Simulation summary

Calculations on an isolated Xe⁰–Pb⁰ atom pair (lowest electronic state found, unrestricted calculation) with scalar-relativistic r2SCAN yield an expectation value of the total spin-squared operator S² at r = 2.6 Å of 2.01, an expectation value of the total spin-squared operator S² at r = 2.8 Å of 2.01, an expectation value of the total spin-squared operator S² at r = 3 Å of 2.01 and an expectation value of the total spin-squared operator S² at r = 3.25 Å of 2.01.
Calculations on a Zn atom (neighbours O at 1.95, 1.99, 2.01 and 2.19 Å; nearest metal Zn at 2.77 Å; 2.56 Å from the defect) at an O vacancy (charge +2; the missing O was bonded to 2 In, 1 Ga and 1 Zn; nearest metals Ga at 2.0 Å, In at 2.1 Å, In at 2.5 Å, Zn at 2.6 Å and Zn at 3.2 Å) in amorphous InGaZnO_x (In/Ga/Zn molar ratio 4/2/3) with HSE06 on r2SCAN geometries (remark: such values missed their lab check; a learned potential made the glass) yield a C_Q (e²qQ/h) of ⁶⁷Zn of 32.8 MHz and an electric field gradient asymmetry parameter of 0.56.
With hybrid DFT (HSE06), we obtain for the C interstitial in AlN (in the q = +2 charge state) (remark: from a small supercell, whose images affect the defect strongly) a d(C–N) to the closest N atom of 1.17 Å, a d(C–Al) to the closest Al atom of 1.91 Å and a distance from C to each of its 2nd to 3rd closest Al neighbors of 2.40 Å.
Calculations on the reaction Cl* + SiH3Cl → H* + SiH2Cl2 on Si(100)-(2×1):Cl with one Cl per dimer atom (1.18 nm² supercell) with HSE06-D3(BJ)//r2SCAN+rVV10 (remark: r2SCAN+rVV10 missed its lab check on barriers) yield a reaction barrier from the adsorbed state of 1.45 eV and a transition-state energy relative to the separated reactants of 1.20 eV.
Calculations on the aqueous [Fe(C2H4N4)(OH)(H2O)4]²⁺ ion (octahedral, sextet, ligand bound by 1 ring N, protonated at ring N; ligand, in any protonation state: 3-amino-1,2,4-triazole) with B3LYP-D4/C-PCM with no outer waters yield a highest harmonic frequency of 3812 cm-1.
Calculations on MoO2Br2 adsorbed on a full inhibitor layer of acetic acid (bound by AcOH + NH2* → C2H3O2* + NH3; 4.3 per nm²), less one molecule per cell, on amorphous Si3N4 with 4.3×10¹⁴ cm⁻² NH2 and 4.3×10¹⁴ cm⁻² NH (1.16 nm² supercell) with transition-state theory on r2SCAN+rVV10 (remark: not checked against measurements; one patch of a glass that a learned potential made; the slab has a lower form; with estimated vibrations) yield an Arrhenius activation energy of molecular desorption at 400 °C of 1.34 eV, a log10 of the attempt frequency for molecular desorption in s⁻¹ at 400 °C of 17.9, a log10 of the rate constant for non-dissociative desorption in s⁻¹ at 250 °C of 4.9, a log10 of the rate constant for non-dissociative desorption in s⁻¹ at 400 °C of 7.8 and a log10 of the rate constant for non-dissociative desorption in s⁻¹ at 550 °C of 9.6.
With optB88-vdW//rev-vdW-DF2, we obtain for the reaction Ru(CH2CHCH2)2(cod)(g) + 5/3 chd(g) → Ru(s) + 5/3 cyclo[CH2CH2CH2CH2CHCH](g) + 14/3 CH2CCH2(g) (chd: 1,3-cyclohexadiene, cod: 1,5-cyclooctadiene) (remark: this method missed its lab check, putting depositions too far uphill) an electronic energy change of the reaction, ΔE of 5.03 eV, a thermodynamic driving force as ΔG of reaction at 200 °C, each gas at 1 bar of 1.09 eV, a thermodynamic driving force as ΔG of reaction at 300 °C, each gas at 1 bar of 0.36 eV and a thermodynamic driving force as ΔG of reaction at 400 °C, each gas at 1 bar of -0.36 eV.
Calculations on an O atom (bonded to 2 In and 2 Zn; 3.64 Å from the defect) at interstitial H (charge -1; as H on metal; nearest metals In at 1.9 Å, In at 2.0 Å, Ga at 2.7 Å, Ga at 2.8 Å and Zn at 3.0 Å) in InGaZnO4 (amorphous, quench rate = 3 K/ps) with DFT (r2SCAN) (remark: not checked against measurements; a learned potential made the glass; usually not the lowest form at this charge; without the cell's charged background, about 0.2 eV higher per unit of positive charge; with the core hole its sign may differ) yield an initial-state O 1s binding energy relative to the average for oxygen in the defect-free film of -0.24 eV and an O 1s BE shift (initial state only, same atom, defective minus pristine) of -0.18 eV.
With DFT-PBEsol, we obtain for wurtzite AlN doped with Zr (6.25% of cation sites), charge-compensated by cation vacancies (2.08% of cation sites) ((0001) film, +3% biaxial strain, one Al44Zr3N48 SQS, single-domain) (remark: not checked against measurements) a piezoelectric coefficient e33 of 2.94 C m⁻², a piezoelectric coefficient e31 of -0.52 C m⁻², a piezoelectric coefficient e15 of -0.11 C m⁻² and a clamped-film piezoelectric coefficient e31,f of -2.11 C m⁻².
Calculations on an isolated Mg⁰–Xe⁰ atom pair (lowest electronic state found, unrestricted calculation) with scalar-relativistic r2SCAN yield a number of unpaired electrons (nα − nβ) at r = 2 Å of 0.00, a number of unpaired electrons (nα − nβ) at r = 2.2 Å of 0.00, a number of unpaired electrons (nα − nβ) at r = 2.4 Å of 0.00, a number of unpaired electrons (nα − nβ) at r = 2.6 Å of 0.00, a number of unpaired electrons (nα − nβ) at r = 2.8 Å of 0.00 and a number of unpaired electrons (nα − nβ) at r = 3 Å of 0.00.
With DFT (r2SCAN), we obtain for interstitial F in amorphous In-Ga-Zn-O with an In:Ga:Zn atomic ratio of 2:1:1 (site of a twofold-coordinated fluoride anion at charge -1, F–Ga and F–In distances of 2.05 and 2.41 Å respectively, Fermi energy at the conduction band edge, with respect to ½F2) (remark: a learned potential made the glass; not checked against measurements; one site in one model) a formation energy in charge state -1 of -2.72 eV.
Calculations on the reaction O-H* + AlMe2Cl → O-AlMeCl* + CH4 (first ligand exchange) on hydroxylated m-ZrO2(001) with 7.5 bridging OH groups per nm² (1.07 nm² surface cell) with HSE06-D3(BJ)//r2SCAN+rVV10 (remark: not checked against measurements) yield a ΔE_ads before reaction (negative if bound) of -2.36 eV, an E(separated products) − E(separated reactants) of -2.41 eV, a reaction energy for the lowest-energy site found, between separated reactants and separated products of -3.91 eV, an E_rxn with the gaseous product still adsorbed, relative to the separated reactants of -2.61 eV and an energy needed to release the adsorbed product into the gas phase of 0.20 eV.
With r2SCAN+rVV10, we obtain for a polar o-phase (Pca21) Hf0.5Zr0.5O2 (111) layer between two grounded Rh (111) contacts (6 cation planes thick, ordered alloy, fcc Rh strained to fit the film, abrupt single-domain model, polarization counted from cubic fluorite, polarized from bottom to top, with one O vacancy just under cation plane 2 from the bottom (by its place in the cubic fluorite), on a site that is threefold in the bulk, one per 45 Å², neutral cell, planes counted from the interface that the polarization points away from) (remark: not checked against measurements; the defect is spread over several sites) a g(EF) for cation layer 1 of 0.082 per eV per cation, a g(EF) for cation layer 2 of 0.0038 per eV per cation, a g(EF) for cation layer 3 of 0.00015 per eV per cation, a g(EF) for cation layer 4 of 0.00023 per eV per cation, a g(EF) for cation layer 5 of 0.0045 per eV per cation and a g(EF) for cation layer 6 of 0.081 per eV per cation.
Calculations on monoclinic (P21/c) Hf0.5Zr0.5O2 with Ca on 6.25% of the cation sites and W on 6.25% of the cation sites (stress-free, one quasi-random Hf14Zr14Ca2W2O64 cell) with HSE06 on r2SCAN+rVV10 geometries (remark: not checked against measurements) yield a highest occupied energy level vs. that of the polar Pca2_1 polymorph, aligned on the anions of 0.01 eV and a conduction-band offset relative to the polar Pca21 phase (anion-aligned) of -0.10 eV.
With DFT (r2SCAN), we obtain for orthorhombic Bi3Sr2 (Pnna) (r2SCAN-optimized geometry, lattice parameters a > b > c) (remark: without dispersion, so weakly bound layers or chains may lie too far apart) a G/A (ballistic) across (111) of 0.191 ×10¹⁵ S/m².
Calculations on gaseous FeO⁺ (sextet, cation of: iron monoxide) with B2GP-PLYP-D3(BJ)//ωB97X-D3(BJ) (remark: the quartet is spin-contaminated, so the true gap may differ much) yield a quartet-state electronic energy with respect to the sextet state of 0.69 eV.
Calculations on antisite disorder in Mo5Si3 (I4/mcm) (long-range order parameter 0.76, where 1 is ordered and 0 random) with DFT-PBEsol yield a typical nearest-neighbor distance d(Si–Si) of 2.49 Å, a typical separation of Si from its nearest Mo neighbour of 2.51 Å and a typical nearest-neighbor distance d(Mo–Mo) of 2.63 Å.
Calculations on the vapor-phase ligand metathesis of TaCl5 with Al(CH3)3 giving Ta(CH3)Cl4 and Al(CH3)2Cl with PW6B95-D3(BJ)//ωB97X-D3(BJ) (remark: not checked against measurements) yield a ΔH of reaction at 298 K of -41.2 kJ mol⁻¹.
With r2SCAN + T-matrix, we obtain for Mg on B's site in zinc-blende BP (F-43m) (charge -1) (remark: not checked against measurements) a ν_res for phonon scattering of 4.5 THz.
Calculations on a C atom (in CH2O; bonded to 2 H and O, and to O of the surface) of reacted HCHO (turned into CH3O2 (with OH from the slab, on Si)) on α-cristobalite SiO2(101) with 4.9 single silanols per nm² (coverage 0.61 per nm²) with r2SCAN ΔSCF on r2SCAN+rVV10 geometries (remark: its lab check passed, but had no case like this; other products may be lower) yield a BE(C 1s) relative to E_vac of the surface prior to adsorption (single-line experimental calibration) of 293.97 eV.
With B3LYP-D4/C-PCM, we obtain for the aqueous cleavage of the Si-Si bond of SiH2(SiH3)-SiH3 (a cluster model of silicon) by water (3 further explicit waters, in pure water, direct path with no adduct) (remark: this method missed its lab check) a G(top) − G(bottom) at 25 °C for the two points that set the ωB97M-V barrier of 144.8 kJ mol⁻¹.
With r2SCAN+rVV10, we obtain for wurtzite AlN with Zr on 6.25% of the cation sites and compensating vacancies on 2.08% of the cation sites (stress-free, one quasi-random Al44Zr3N48 cell, uniform polarization reversal through the layered hexagonal structure) (remark: not checked against measurements) an energy barrier to polarisation reversal, ΔEb of 162.3 meV per formula unit, a reaction energy of polarization switching, E_final − E_initial, without dopant rearrangement of 0.1 meV per formula unit and a switched charge density along c divided by two (Ps) of 125.7 μC/cm².
Calculations on a surface Si atom (bonded to 4 Ni and Si, and to S of the adsorbate; level with the adsorbate-free surface's top heavy atom) beside reacted EtSH (split into C2H5S (on Si) and H (on Si)) on clean NiSi(010) slab (Miller indices referred to the Pnma cell with b shortest) (adsorbate coverage of 0.89 per nm²) with r2SCAN+rVV10 (remark: the thin slab distorts; the surface is metastable, as it has a lower form; other products may be lower) yield a shortest Si–Ni bond length of 2.25 Å, a longest Si–Ni bond of 2.38 Å, a Si-Si bond distance of 2.48 Å and a silicon–sulfur bond distance to the adsorbate of 2.30 Å.
With optB88-vdW//rev-vdW-DF2, we obtain for the reaction AlF* + H* → Al* + HF* on Rh(111) (remark: this method puts whole depositions too far uphill) a reaction energy with each species adsorbed separately of 2.35 eV.